First-principles data

Compound; Symmetry; Case; Method; Remark; Result; observed
K2SiP2; Ibam; -; HSE06; -; volume per atom 27.3 Å3/atom; -
cubic perovskite BaBiO3; -; wavelength: 633, thickness: 10; PBEsol, from the optical spectrum; -; intraband plasma frequency 4.01 eV; -
TiTa4Nb4; I4/mmm; (101) surface plane; r2SCAN; -; electron work function 3.73 eV; -
Sr2Pd3In; R-3m; -; r2SCAN, from the Fermi surface; -; average plasma frequency ωp 3.97 eV; -
AgGaSeS; Cc; -; r2SCAN; -; K0 61 GPa; -
SrCu3Si2; C2/m; -; r2SCAN; -; net magnetization 0.00 μB per atom; -
BeCdGe2P4; I-4; -; HSE06; -; "calculated smallest valence-to-conduction band separation at the same k-point 2.01 eV; ρ 4.08 g/cc; energy above the lowest-energy combination of other phases 46 meV atom⁻¹"; -
alpha-FeP4; -; -; HSE06; -; calculated VBM–CBM gap 2.04 eV; band gap 0.32 eV (monoclinic, 300 K, thermal gap, twice the resistivity activation energy, resistivity vs temperature)
ScCo; Pm-3m; (110) surface; r2SCAN; -; electron work function 4.20 eV; -
ordered Sb2Se1.5S1.5; P21/m; -; r2SCAN+rVV10 with independent particles and HSE06's gap, at long wavelengths; -; "independent-particle birefringence Δn in the long-wavelength limit 0.506; zero-frequency IPA refractive index n(0) 3.54"; -
K2CuTaSe4; Fddd; (001) surface plane; r2SCAN+rVV10; -; IP 4.69 eV; -
PdAuO2; C2/m; nonmagnetic calculation; r2SCAN; -; formation energy per atom -0.31 eV atom⁻¹; -
Sc2Al; P63/mmc; -; r2SCAN; -; volume per atom 21.3 Å3/atom; -
MnPd2; Pnma; (012) surface plane; r2SCAN; -; electron work function 4.42 eV; -
ScCoSn; Pnma; -; r2SCAN, for the best-conducting or the mean polarisation; above a zero of ε1 at 0.35 eV that is too damped to count; lowest plasmon energy for the most conductive or the average polarisation 15.42 eV; -
Sr4Al6O12Se; I-43m; -; the Bethe-Salpeter equation (on r2SCAN's bands); -; "lowest singlet exciton binding energy from the Bethe–Salpeter equation 0.831 eV; singlet–triplet exchange splitting of the lowest exciton 251.7 meV; f_osc (first bright exciton, optimal polarization) 1.34 per nm³; first bright exciton's total oscillator strength 1.34 per nm³; offset above S1 of the lowest singlet exciton that is not optically dark 0.000 meV; splitting between the lowest singlet and the lowest bright exciton 0.000 meV"; -